Simulation summary

Li₂MnGeO₄ [Pmn2₁], neutral O-site vacancy, O-rich regime by r2SCAN+U → defect formation enthalpy ΔHf 4.49 eV
Dy₂Se₃ [Fddd], neutral Se-site vacancy, Se-rich regime by DFT-r2SCAN → defect formation enthalpy ΔHf 4.52 eV
CaCu₃MnRu₃O₁₂ [R-3], neutral O-site vacancy, O-rich regime by DFT-r2SCAN → defect formation enthalpy ΔHf 3.34 eV
nevskite (BiSe) [P-3m1], neutral Bi-site vacancy, Bi-rich regime by r2SCAN+rVV10 → defect formation enthalpy ΔHf 1.12 eV
ScMoO₄ [Pbcn], neutral Sc-site vacancy, Sc-rich regime by DFT-r2SCAN → defect formation enthalpy ΔHf 6.86 eV
NaPrO₂ [I4₁/amd], neutral O-site vacancy, O-rich regime by DFT-r2SCAN → defect formation enthalpy ΔHf 6.46 eV
BaSrNiWO₆ [F-43m], neutral Ni-site vacancy, Ni-rich regime by r2SCAN+U → defect formation enthalpy ΔHf 4.87 eV
LiMn₃O₆ [Cm], neutral O-site vacancy, O-rich regime by DFT-r2SCAN → defect formation enthalpy ΔHf 2.78 eV
Bi₃Te₂Se [P-3m1], neutral Se-site vacancy, Se-rich regime by r2SCAN+rVV10 → defect formation enthalpy ΔHf 2.33 eV
tetragonal Ba₂YTaO₆, neutral O-site vacancy, O-rich regime by DFT-r2SCAN → defect formation enthalpy ΔHf 6.92 eV
MgZnTeSe [R3m], neutral Se vacancy, Se-rich by r2SCAN+rVV10 → defect formation enthalpy ΔHf 4.15 eV
Ta₆Nb₃Te₂S₃ [P2₁/m], neutral S-site vacancy, S-rich regime by DFT-r2SCAN → defect formation enthalpy ΔHf 2.99 eV
FeNi₂ [Immm], neutral Ni-site vacancy, Ni-rich regime by DFT-r2SCAN → defect formation enthalpy ΔHf 1.67 eV
La6Ge3N2 [I4/mmm], neutral N vacancy, N-rich by DFT-r2SCAN → defect formation enthalpy ΔHf 3.10 eV
Cu₂B₂Se₃S [C2], neutral Cu-site vacancy, Cu-rich regime by DFT-r2SCAN → defect formation enthalpy ΔHf -0.04 eV
Mn₃Al₂Ge [C2/m], neutral Mn-site vacancy, Mn-rich regime by DFT-r2SCAN → defect formation enthalpy ΔHf 0.93 eV